According to PBEsol on HSE06 geometries, the C–vacancy complex ($\mathrm{C_{O}}$–$\mathrm{V_{O}}$) in baddeleyite (ZrO$_{2}$) (charge -1, spin 1/2, on the O site with 4 Zr at a mean 2.21 Å and the O site with 3 Zr at a mean 2.09 Å, about C1 symmetry, nucleus: Zr with 5 O at 2.11 to 2.20 Å and 1 C at 2.12 Å, 4.15 Å from the atom with the most spin) (remark: not checked against measurements; the sign means little, as η is near 1) has a C$_{Q}$(⁹¹Zr) of 58.4 MHz.

At the DD-PBE0 on HSE06 geometries level, substitutional Mg on the Hf site ($\mathrm{Mg_{Hf}}$) in monoclinic ordered Hf$_{0.5}$Zr$_{0.5}$O$_{2}$ [Pc] (polar orthorhombic phase, Hf and Zr in alternate (001) planes, charge -1, spin 1/2, about C1 symmetry, nucleus: Zr with 7 O at 2.01 to 2.28 Å, 2.28 Å from the atom with the most spin) shows a C$_{Q}$(⁹¹Zr) of -35.2 MHz and a net spin within the atom's Voronoi cell of -0.010 electrons.